First-principles data

Ti3AlN2 MAX phase
functional: linear response in r2SCAN
dimensionless e-ph coupling constant: 0.52

In2TeSe (space group P-6m2, No. 187)
functional: r2SCAN meta-GGA
density: 5.33 g/cm3
ΔE vs. competing phases: 20 meV atom⁻¹
crystal binding energy relative to isolated atoms: 2.96 eV per atom

AlGa3O6 (space group R-3, No. 148)
functional: r2SCANh, of the electrons alone, at long wavelengths
birefringence: 0.025
n: 1.899

CdHg2TeSe2 (space group I-4m2, No. 119)
functional: HSE06 hybrid DFT
remark: without spin-orbit coupling
computed VBM–CBM gap: 0.23 eV

chalcopyrite MgSnAs2 (space group I-42d)
functional: evGW0 from r2SCAN
minimum direct band gap (evGW0): 1.50 eV

Sn2LiTe3 (space group Immm, No. 71)
functional: r2SCAN+rVV10
cell volume per atom: 28.8 Å³/atom

stillwellite-type PrGeBO5 (space group P31, No. 144)
functional: r2SCAN+rVV10
heat of formation: -2.79 eV per atom

tetragonal calcium titanium oxide
functional: r2SCAN meta-GGA
heat of formation: -3.44 eV per atom
measured: CaTiO3 (β): formation enthalpy -1660.6 kJ/mol (298 K)